Na4SeS in P4/mmm was studied in GW (G0W0@r²SCAN), where its computed band gap equals 4.09 eV.

Within PET-OMat-S (machine-learned potential), Ta4Cr3RuN4 in I4mm, no. 107 is found to have an E_form of -0.73 eV/atom.

SbTe5 in P2/m, no. 10 ((001) in-plane biaxial strain of +3%) was studied in r2SCAN, where its distance from Sb to its farthest first-shell neighbor equals 3.162 Å and its ε_zz (z normal to the (001) plane) equals -4.042 %.

Fe2Al in P-3m1, no. 164 was studied in PBEsol, where its magnetization M equals 1.38 μ_B/atom.

Sr2IrGa in R3m, no. 160 was studied in r2SCAN, where its E_form equals -0.51 eV/atom.

When KHF2 (I4/mcm) is measured, the refractive index is 1.352 (at 589 nm, middle principal value). Within PBEsol, KHF2 in R-3m is found to have a direction-averaged optical dielectric constant of 1.718, a n_avg (long-wavelength limit, mean over directions) of 1.310 and an extraordinary minus ordinary refractive index of 0.046.

Within PBEsol, Nb4N5 in I4/m (+1.5% uniaxial strain along [100], other dimensions held) is found to have a min. optical phonon freq. at Γ (imag. as negative) of 126.1 1/cm.

Within optB88-vdW, Hg7Se5Te2 in R-3m, no. 166 (remark: doubtful) is found to have a density of states within about 0.4 eV of the Fermi energy of 0.444 states/eV per atom.